Computed values

When the breaking of the Si-O bond in a cluster model of SiO₂, SiF₃-OSi(OH)₃, on reaction with HF₂⁻ in the aqueous phase (1 extra explicit H2O, 1 M etchant, associative mechanism) is calculated with PBE0-D3(BJ)/SMD//B3LYP-D4 (remark: this method missed its lab check; with so few waters the separated reactants lie too high, so the etchant seems too reactive), the Gibbs energy of the third reaction intermediate (adduct) minus the summed Gibbs energies of the individual reactants at 25 °C is -30.7 kJ mol⁻¹, the Gibbs free energy change at 25 °C on going from the separated reactants to transition state 4 (breaking of the Si-O bond) is -18.6 kJ mol⁻¹ and the Gibbs free energy of the product complex relative to the separated reactants at 25 °C is -36.3 kJ mol⁻¹.

When the Sn_{Ga}-Hᵢ complex in wurtzite GaN (P6₃mc) (spin magnetic moments of 0 and 1 μB in charge states +2 and +1, respectively, metastable in charge state +2) is calculated with HISS (remark: one charge is never the lowest (negative U); the pair isn't bound at some charges; this method missed its lab check), the (+2/+1) level relative to the valence band maximum is 2.83 eV and the (+2/+1) level's depth below the conduction band minimum is 1.23 eV.

We ran optB88-vdW//rev-vdW-DF2 on the reaction Ru(CH3)Cp(CO)2* → Ru(CH2)Cp(CO)2* + H* on Ru(0001) precovered with 6.3 CH3 per nm² (slab area 1.59 × 10⁻¹⁴ cm² per cell) (remark: the same calculation in rev-vdW-DF2 missed its lab check on clean surfaces' barriers; the barrier may be too high, as the path starts above the reactants' lowest state; the layer rearranges into a higher form than its reference, and a lower one may exist; the search may have missed a lower arrangement of the layer) and found that its ΔEa,app (covered − clean), with gas-phase reference states is 1.53 eV.

We ran r2SCAN meta-GGA on the Ti_{Hf}-Nᵢ complex in monoclinic HfO₂ (P2₁/c) (spin magnetic moments of 0 and 1 μB in charge states +3 and +2, respectively, metastable in charge state +2) (remark: it has rearranged away from the named sites; such barriers missed their lab check, and real ones can be far lower) and found that its non-radiative electron-capture barrier by Marcus theory, starting from charge state +3 is 0.22 eV.

When a Cl atom (bonded to W) of intact adsorbed WCl5 on bare Mo(110) slab (at a coverage of 0.89/nm²) is calculated with RPBE ΔSCF on r2SCAN+rVV10 geometries (remark: not checked against measurements; at best metastable, as a reacted form is lower; a charge-transfer final state, so the main line may lie higher), the Cl 2p3/2 binding energy shift relative to Cl bonded to H in gas-phase HCl (work function of the adsorbate-free surface added) is -5.55 eV.

We ran r2SCAN meta-GGA on interstitial Mo at the perfect screw dislocation in Si (Fd3̄m) (Burgers vector 1/2⟨110⟩, line along ⟨110⟩, core structure: glide set, reconstructed with a double period, one defect per 15.4 Å of line) (remark: this method missed its lab check) and found that its binding energy to the dislocation (positive = attractive) at a Fermi level 0.21 eV above the VBM is 0.70 eV and its binding energy to the dislocation (positive = attractive) at a Fermi level 0.57 eV above the VBM is 0.70 eV.

We ran CCSD(T)//ωB97X-D3(BJ) on the gas-phase dissociative ionization e⁻ + GaMe2(NMe2) → GaMe2 + NMe2⁺ (rearranged) + 2 e⁻ (remark: not checked against measurements) and found that its thermochemical onset at 0 K is 9.31 eV.

When H₃PO₄-assisted hydrolysis of the Si–Ge bond in the SiGe cluster model SiH(GeH₃)₂-GeH₃ in aqueous solution (microsolvated by 3 additional H2O, c(etchant) = 1 mol/L, direct path without an adduct) is calculated with PBE0-D3(BJ)/SMD//B3LYP-D4 (remark: this method missed its lab check; ωB97M-V's barriers for Ge and SiGe are far above those from measured etch rates), the Gibbs free energy barrier at 25 °C (largest rise from the reactants or any preceding minimum) is 133.8 kJ mol⁻¹ and the log10 of the reaction rate per bond in 1/s from the Eyring equation at 25 °C with 1 M etchant is -10.6.